compound	symmetry	theory	DOS(E$_F$) [per eV per atom]
monoclinic BaAuN	C2/m	r2SCAN+rVV10	0.14
monoclinic Th$_3$B$_2$C$_3$	P2/m	r²SCAN	0.30
In5Sn4Bi	P4/mmm	r²SCAN	0.49
tetragonal MgMn$_2$Pt$_9$	P4/mmm	r²SCAN	0.77
monoclinic Ti$_4$Nb$_2$Zn$_3$C$_3$	C2/c	r²SCAN	0.46
tetragonal Sc$_2$MnIn	P4/mmm	r²SCAN	0.82
tetragonal MgAg$_6$Al$_2$	P4$_2$/mnm	r²SCAN	0.25
tetragonal W$_3$MoCr$_4$	P4/mmm	r²SCAN	0.47